Computed values

We ran HSE06 on r2SCAN+rVV10 geometries on a polar o-phase (Pca21) ZrO2 (011) film with 8 layers of metal ions and vacuum on both sides (polar axis along c, clean surfaces) (remark: not checked against measurements; it may have no barrier to the lower form; only metastable; the k-mesh can miss a band edge) and found that its ionisation energy (polarization's positive face) is 5.29 eV, its ionisation energy (polarization's negative face) is 7.14 eV, its electron affinity (polarization's positive face) is 1.56 eV, its electron affinity (polarization's negative face) is 3.41 eV and its calculated band gap (counting any surface states) is 3.7 eV.
We ran r2SCAN+rVV10 on an M-phase (P21/c) Hf0.5Zr0.5O2 (011) film with 8 layers of metal ions and vacuum on both sides (Hf planes alternating with Zr planes, each surface with 1 excess O bound as peroxo species per 38 Å² cell) (remark: not checked against measurements; the k-mesh can miss a band edge) and found that its ionisation energy (face with the higher vacuum level) is 7.09 eV, its ionisation energy (face with the lower vacuum level) is 6.95 eV, its electron affinity (face with the higher vacuum level) is 3.23 eV, its electron affinity (face with the lower vacuum level) is 3.08 eV and its calculated band gap (counting any surface states) is 3.9 eV.
When an M-phase (P21/c) Hf0.5Zr0.5O2 (001) film with 6 layers of metal ions and vacuum on both sides (Hf and Zr planes in alternation, 2×1 cell, bare slab, 2 Y substituted for Hf and 1 O vacancy per 53 Å² cell, dopants at mid-thickness) is calculated with r2SCAN+rVV10 (remark: not checked against measurements; the k-mesh can miss a band edge), the ionisation energy (face with the higher vacuum level before doping) is 7.96 eV, the ionisation energy (face with the lower vacuum level before doping) is 7.34 eV, the electron affinity (face with the higher vacuum level before doping) is 3.97 eV, the electron affinity (face with the lower vacuum level before doping) is 3.35 eV and the calculated band gap (counting any surface states) is 4.0 eV.